DFT results

With Stillinger-Weber (force field), we obtain for hexagonal GaN ((0001)-plane biaxial strain: +0.75%) an energy relative to the unstrained structure of 1.645 meV atom⁻¹ and an average of the two in-plane principal stresses (tension taken as positive) of 3.042 GPa. With LDA, we obtain for MgZnSSe (P3m1) (-1.5% biaxial strain in the (0001) plane) an energy relative to the unstrained structure of 3.679 meV atom⁻¹ and an average of the two in-plane principal stresses (tension taken as positive) of -1.789 GPa. Calculations on rock-salt CaTe (Fm-3m) (+2% biaxial strain in the (001) plane, other dimensions held) with PBE+D3(BJ) yield an energy relative to the unstrained structure of 7.946 meV atom⁻¹ and an average of the two in-plane principal stresses (tension taken as positive) of 1.973 GPa. Calculations on zinc blende GaP ((001)-plane biaxial strain: -2.25%) with PET-OMAD-S (machine-learned potential) yield an energy relative to the unstrained structure of 8.183 meV atom⁻¹ and an average of the two in-plane principal stresses (tension taken as positive) of -2.950 GPa. Calculations on Nb3Sb (Pm-3n, cubic) (uniaxial strain ∥ [001]: -3.6%) with PBEsol yield an energy relative to the unstrained structure of 21.76 meV atom⁻¹ and a uniaxial stress (tension positive) of -11.29 GPa. Calculations on ZnO (F-43m) (-0.75% biaxial strain in the (001) plane) with SCAN yield an energy relative to the unstrained structure of 0.794 meV atom⁻¹ and an average of the two in-plane principal stresses (tension taken as positive) of -1.108 GPa. With Stillinger-Weber (force field), we obtain for cubic ZnS (+3% (001) biaxial strain, out-of-plane dimension fixed) an energy relative to the unstrained structure of 16.61 meV atom⁻¹ and an average of the two in-plane principal stresses (tension taken as positive) of 4.347 GPa. Calculations on altaite (PbTe) ((001)-plane biaxial strain: +1%) with GFN1-xTB (tight binding) yield an energy relative to the unstrained structure of 5.650 meV atom⁻¹ and an average of the two in-plane principal stresses (tension taken as positive) of 2.892 GPa. With PBEsol, we obtain for Al2InP2As (I-4m2, tetragonal) ((001)-plane biaxial strain: -1.5%) an energy relative to the unstrained structure of 3.551 meV atom⁻¹ and an average of the two in-plane principal stresses (tension taken as positive) of -1.679 GPa. Calculations on AlBN2 (P3m1, trigonal) (uniaxial strain ∥ [1-100]: -1.5%) with PET-OMat-S (machine-learned potential) yield an energy relative to the unstrained structure of 2.041 meV atom⁻¹ and a uniaxial stress (tension positive) of -5.247 GPa. With MACE-MPA-0 (machine-learned potential), we obtain for AlB3N4 (P-4m2) (-2.25% biaxial strain in the (100) plane, other dimensions held) an energy relative to the unstrained structure of 17.82 meV atom⁻¹ and an average of the two in-plane principal stresses (tension taken as positive) of -19.06 GPa. With MACE-MPA-0 (machine-learned potential), we obtain for AlB2-type YB2 (P6/mmm) (+2% uniaxial strain along [11-20]) an energy relative to the unstrained structure of 4.935 meV atom⁻¹ and a uniaxial stress (tension positive) of 6.505 GPa. With PET-MAD-S 1.6 (machine-learned potential), we obtain for rock-salt HfC (Fm-3m) (+4.5% shear strain between [001] and [110]) an energy relative to the unstrained structure of 12.42 meV atom⁻¹ and a tangential stress of 7.139 GPa. Calculations on BN (Fmm2) (+1% biaxial strain in the (010) plane, other dimensions held) with rev-vdW-DF2 yield an energy relative to the unstrained structure of 5.768 meV atom⁻¹ and an average of the two in-plane principal stresses (tension taken as positive) of 10.19 GPa. With LDA, we obtain for ordered AlP0.5Sb0.5 (P-4m2, tetragonal) (uniaxial strain ∥ [110]: +2.4%) an energy relative to the unstrained structure of 3.219 meV atom⁻¹ and a uniaxial stress (tension positive) of 1.846 GPa. With LDA, we obtain for cubic InP (F-43m, cubic) ((001)-plane biaxial strain: -1.5%) an energy relative to the unstrained structure of 3.396 meV atom⁻¹ and an average of the two in-plane principal stresses (tension taken as positive) of -1.484 GPa. With PBEsol, we obtain for cubic TaKO3 ((001)-plane biaxial strain: -2.4%) an energy relative to the unstrained structure of 25.61 meV atom⁻¹ and an average of the two in-plane principal stresses (tension taken as positive) of -14.00 GPa. Calculations on AlScYN3 (P3m1, trigonal) ((0001)-plane biaxial strain: -1%) with PW91 yield an energy relative to the unstrained structure of 3.412 meV atom⁻¹ and an average of the two in-plane principal stresses (tension taken as positive) of -4.630 GPa. With PBEsol, we obtain for BaMg2Sb2 (P-3m1) (-1.6% biaxial strain in the (0001) plane) an energy relative to the unstrained structure of 4.411 meV atom⁻¹ and an average of the two in-plane principal stresses (tension taken as positive) of -1.413 GPa. With PET-OMAD-S (machine-learned potential), we obtain for Si2GeSn (Pmm2) (+1.5% biaxial strain in the (001) plane) an energy relative to the unstrained structure of 3.259 meV atom⁻¹ and an average of the two in-plane principal stresses (tension taken as positive) of 1.461 GPa. With PBE, we obtain for ordered ZnS0.5Te0.5 (P3m1, trigonal) ((0001)-plane biaxial strain: -2%) an energy relative to the unstrained structure of 7.731 meV atom⁻¹ and an average of the two in-plane principal stresses (tension taken as positive) of -2.352 GPa. With PET-MAD-S 1.6 (machine-learned potential), we obtain for δ-SnAu (P63/mmc, hexagonal) ((11-20)-plane biaxial strain: +1.6%) an energy relative to the unstrained structure of 3.645 meV atom⁻¹ and an average of the two in-plane principal stresses (tension taken as positive) of 1.356 GPa. Calculations on rhombohedral Al4C3 (uniaxial strain ∥ [0001]: +1.5%) with PBEsol yield an energy relative to the unstrained structure of 2.759 meV atom⁻¹ and a uniaxial stress (tension positive) of 5.193 GPa. Calculations on 3C-SiC (F-43m, cubic) (uniaxial strain ∥ [110]: +1%) with EDIP (force field) yield an energy relative to the unstrained structure of 1.214 meV atom⁻¹ and a uniaxial stress (tension positive) of 3.723 GPa.